DFT results

When substitutional In on the Zn site complexed with substitutional F on the O site in B4 ZnO is calculated with r²SCAN, the binding energy Eb (F_O• + In_Zn• → (F_O–In_Zn)••, > 0 is attractive) is -0.71 eV.